Computed values

Compound  Space group  Case  measured  Functional  Result
Ti2Sm2O5S2  No. 139  -  -  DFT-PBE  crystallographic density D_x 5.25 g/cc; energy relative to competing phases -48 meV atom⁻¹
KLiAlF5  Cmcm  -  -  DFT-PBE  cell volume per atom 12.0 Å³/atom
SnNi2Sc2  No. 127  -  -  DFT-PBE  net magnetic moment μ 0.00 μB/atom
WSnO4  No. 152  -  WSnO4 (phase not stated): formation enthalpy -1163 kJ/mol, or -2.009 eV/atom (298 K)  DFT-PBE  E_form -1.88 eV/atom
CsNbCl6  R-3  -  -  DFT-PBE  calculated direct gap E_g^dir 2.38 eV
PaRbSe3  No. 194  -  -  DFT-HSE06  calculated VBM–CBM gap 1.29 eV
Ta3Os  Pm-3n  -  -  PBEsol, fully quasi-harmonic  average linear CTE at room temperature from full quasi-harmonic PBEsol calculations 5.4 10⁻⁶/K
Co3ZnS4  No. 121  double counting: fixed, kelvin: 600  -  PBEsol+DMFT at 600 K with a fixed double counting  DMFT magnetic-ion character of the band-edge states (lesser of the two edge values, 0 if there is no gap or a broad band defines it) 0.0 %; mean persistent Co moment (DMFT) 1.9 μ_B
CuLiO2  No. 166  -  -  r2SCAN+rVV10  cell volume per atom 8.5 Å³/atom
WYO3N  No. 7  -  -  r2SCAN+rVV10  net magnetic moment μ 0.00 μB/atom
Ga5IrNi2Mn2  No. 123  -  -  DFT-r2SCAN  modulus of rigidity (G) 61 GPa; elastic modulus 159 GPa
HfB2O5  Pnnm  -  -  DD-r2SCANH with spin-orbit coupling  DD-r2SCANH minimum direct gap minus fundamental gap 0.09 eV
LiTi2B6  P6/mmm  -  -  DFT-PBE  cell volume per atom 8.5 Å³/atom
C15 TiCo2  Fd-3m  -  -  DFT-PBE  max. atomic moment 0.69 μ_B; saturation magnetisation μ_0M_s 0.32 T; magnitude of the spin polarization at the Fermi level 29 %
PtLa2Si3  No. 51  -  -  DFT-r2SCAN  E_form -1.09 eV/atom
MnLiCsP2  No. 119  -  -  DFT-PBE  net magnetic moment μ 0.00 μB/atom